{"compound": "Al(hfac)(CH3)2 adsorbed on Rh(100)", "system": "hfac: hexafluoroacetylacetonate", "method": "optB88-vdW//rev-vdW-DF2", "remark": "the same calculation in rev-vdW-DF2 missed its lab check", "binding energy to the surface (negative if bound) [eV]": -2.67, "reaction energy of formation from solid aluminum and the gases CH4, H2O, HF and H2 [eV]": 6.00}
{"compound": "Si3H8 adsorbed on Ru/Si-terminated CsCl-type RuSi(110) precovered with 3.1 PF3 per nm²", "system": "periodic surface cell of 0.97 square nanometres", "method": "rev-vdW-DF2", "remark": "this method missed its lab check on clean surfaces; an adsorbate has partly split; it may split as it lands", "binding energy to the surface (negative if bound) [eV]": -2.29, "adsorption energy difference from the bare surface (positive if weaker) [eV]": 1.58}
{"compound": "WF6 on GaN(0001) with 0.75 Cl per top Ga atom", "system": "0.95 intact molecules per nm²", "method": "RPBE-D3//r2SCAN+rVV10", "remark": "not checked against measurements; the slab has an unscreened polarization field", "ΔE_ads (negative means binding) [eV]": -0.22}
{"compound": "SiHCl3 adsorbed on Si-terminated C54-TiSi2(111) precovered with 8.8 Br per nm²", "system": "1.36 nm² cell", "method": "r2SCAN+rVV10//rev-vdW-DF2", "remark": "the same calculation in rev-vdW-DF2 missed its lab check on clean surfaces; the surface itself rearranges; the layer has a lower arrangement that the search missed; the search may have missed a lower arrangement of the layer; may include a further rebuilding of the surface; the layer is metastable", "binding energy to the surface (negative if bound) [eV]": -0.37}
{"compound": "SiCl4 adsorbed on the mixed cobalt/silicon-terminated (100) face of CoSi already carrying 20.5 cobalt adatoms per square nanometer", "system": "periodic surface cell of 1.17 square nanometres", "method": "RPBE//rev-vdW-DF2", "remark": "the same calculation in rev-vdW-DF2 missed its lab check on clean surfaces", "binding energy to the surface (negative if bound) [eV]": 0.45, "adsorption energy difference from the bare surface (positive if weaker) [eV]": 0.19}
{"compound": "SiH3(NiPr2) on the (111) face of fluorinated bixbyite In2O3 with 3.4 bridging F/nm²", "system": "0.56 intact molecules per nm²", "method": "ωB97M-V//r2SCAN+rVV10", "remark": "not checked against measurements; at best metastable, as a reacted form is lower in r2SCAN+rVV10; a bond of the surface opens", "ΔE_ads (negative means binding) [eV]": -1.10}
{"compound": "SiH3(NiPr2) + chlorinated monoclinic HfO2(-111) system with 2.3 terminal and 6.9 bridging Cl per nm²", "system": "0.76 intact molecules per nm²", "method": "RPBE-D3//r2SCAN+rVV10", "remark": "not checked against measurements", "ΔE_ads (negative means binding) [eV]": -0.51}
{"compound": "CH3C(CH3)NCHCH2 adsorbed on Al-terminated Ni2Al3(10-11)", "method": "rev-vdW-DF2", "remark": "this method missed its lab check", "binding energy to the surface (negative if bound) [eV]": -2.89, "ΔE_form with CH4, NH3 and H2 gases as the energy reference [eV]": 2.98}
{"compound": "SiCl4 adsorbed on the Si-terminated CoSi2(111) surface precovered with 16.1 Si atoms/nm²", "system": "periodic surface cell of 1.12 square nanometres", "method": "RPBE//rev-vdW-DF2", "remark": "the same calculation in rev-vdW-DF2 missed its lab check on clean surfaces", "binding energy to the surface (negative if bound) [eV]": 0.22, "adsorption energy difference from the bare surface (positive if weaker) [eV]": 0.00}
{"compound": "TaF4 adsorbate on the Al termination of Al3Ta(110) with an existing C2H5 adlayer (2.9 C2H5 nm⁻²)", "system": "periodic surface cell of 1.4 square nanometres", "method": "rev-vdW-DF2", "remark": "this method missed its lab check on clean surfaces", "binding energy to the surface (negative if bound) [eV]": -3.13, "adsorption energy difference from the bare surface (positive if weaker) [eV]": -0.04}
{"compound": "trisilylamine adsorbed on a free monolayer of WSe2", "system": "0.66 intact molecules per nm²", "method": "RPBE-D3//r2SCAN+rVV10", "remark": "not checked against measurements", "ΔE_ads (negative means binding) [eV]": -0.62}
{"compound": "Al(CH3)3 adsorbed on the I-precovered (5.2 nm⁻²), Al/Sc-terminated Al3Sc(111) surface", "system": "periodic surface cell of 1.16 square nanometres", "method": "optB88-vdW//rev-vdW-DF2", "remark": "the same calculation in rev-vdW-DF2 missed its lab check on clean surfaces", "binding energy to the surface (negative if bound) [eV]": -0.68}
{"compound": "HBr adsorbed on bare tetragonal SrTiO3(001) with TiO2 termination", "system": "0.83 intact molecules per nm²", "method": "r2SCAN+rVV10", "remark": "not checked against measurements; the real surface's reconstruction is left out; at best metastable, as a reacted form is lower in r2SCAN+rVV10", "ΔE_ads (negative means binding) [eV]": -0.38}
{"compound": "H2O adsorbed on the Al/Ru termination of RuAl(110)", "method": "rev-vdW-DF2", "remark": "this method missed its lab check", "binding energy to the surface (negative if bound) [eV]": -0.54}
{"compound": "(CH3)2NNH2 on C2H5/Ru(0001) at a precoverage of 4.9 C2H5/nm²", "system": "periodic surface cell of 1.02 square nanometres", "method": "rev-vdW-DF2", "remark": "this method missed its lab check on clean surfaces; the layer has a lower arrangement that the search missed; the search may have missed a lower arrangement of the layer", "binding energy to the surface (negative if bound) [eV]": -0.91, "adsorption energy difference from the bare surface (positive if weaker) [eV]": 0.90}
{"compound": "Mo(CO)6 on the Mo/Si-terminated (110) surface of tetragonal MoSi2", "method": "optB88-vdW//rev-vdW-DF2", "remark": "the same calculation in rev-vdW-DF2 missed its lab check", "binding energy to the surface (negative if bound) [eV]": -1.17, "formation energy ΔE_f with respect to solid molybdenum and gaseous CH4, H2O and H2 [eV]": 9.56}
{"compound": "SiMe2(NMe2)2 adsorbed on bare MgO(100)", "system": "0.71 intact molecules per nm²", "method": "ωB97M-V//r2SCAN+rVV10", "remark": "not checked against measurements", "ΔE_ads (negative means binding) [eV]": -1.08}
{"compound": "AlMe2(OiPr) adsorbed on W(110), with half a layer of O in threefold hollows (2×1)", "system": "coverage 0.88 per nm², intact", "method": "rev-vdW-DF2", "remark": "not checked against measurements; counts from the monomer, though the vapour can be largely dimers; at best metastable, as a reacted form is lower in r2SCAN+rVV10", "ΔE_ads (negative means binding) [eV]": -2.10}
{"compound": "MoCl5 on Si-terminated Mo3Si(110) with 14.8 H atoms per nm² preadsorbed", "system": "periodic surface cell of 1.35 square nanometres", "method": "rev-vdW-DF2", "remark": "this method missed its lab check on clean surfaces; the layer rearranges into a higher form than its reference, and a lower one may exist", "binding energy to the surface (negative if bound) [eV]": -3.21}
{"compound": "SiH4 adsorbed on the O-precovered (14.5 nm⁻²), Si-terminated (112) surface of tetragonal WSi2", "system": "periodic surface cell of 1.24 square nanometres", "method": "optB88-vdW//rev-vdW-DF2", "remark": "the same calculation in rev-vdW-DF2 missed its lab check on clean surfaces; the surface itself rearranges; the layer has a lower arrangement that the search missed; may include a further rebuilding of the surface", "binding energy to the surface (negative if bound) [eV]": -0.43}
{"compound": "CO adsorption on GaAs(110) bearing Ga–OH and As–H terminations, one per top atom", "system": "0.74 intact molecules per nm²", "method": "HSE06-D3//r2SCAN+rVV10", "remark": "not checked against measurements; the surface is metastable, as it has a lower form; at best metastable, as a reacted form is lower in r2SCAN+rVV10", "ΔE_ads (negative means binding) [eV]": -0.21}
{"compound": "HCl adsorbed on the H-precovered (12.8 nm⁻²), Al/Ni-terminated NiAl(110) surface", "system": "periodic surface cell of 0.94 square nanometres", "method": "rev-vdW-DF2", "remark": "this method missed its lab check on clean surfaces", "binding energy to the surface (negative if bound) [eV]": -0.23, "adsorption energy difference from the bare surface (positive if weaker) [eV]": 0.01}
{"compound": "SiH4 adsorbate on the Si-terminated (011) surface of IrSi (axis setting b < a < c) precovered with 5.7 F atoms per nm²", "system": "periodic surface cell of 1.57 square nanometres", "method": "optB88-vdW//rev-vdW-DF2", "remark": "the same calculation in rev-vdW-DF2 missed its lab check on clean surfaces; the surface itself rearranges; an adsorbed state may be short-lived; it may split as it lands; the layer has a lower arrangement that the search missed", "binding energy to the surface (negative if bound) [eV]": -0.58}
{"compound": "ethanethiol on the clean Cu(110) surface", "system": "0.93 intact molecules per nm²", "method": "rev-vdW-DF2", "remark": "the same calculation in r2SCAN+rVV10 missed its lab check", "ΔE_ads (negative means binding) [eV]": -0.98}